DFT results

Selenium substituting for oxygen in bixbyite indium(III) oxide [Ia-3] (spin-polarized, total moment 1 μB at charge state +5 and 0 μB at charge state +4) was studied in DFT-r2SCAN (remark: it has rearranged away from the named sites; one charge is never the lowest (negative U); an unsure charge correction; one charge would lose its carrier to a band; the host also self-traps holes; such barriers missed their lab check, and real ones can be far lower), where its classical hole-capture energy barrier from the crossing of the configuration-coordinate curves, initial charge +4 equals 0.55 eV.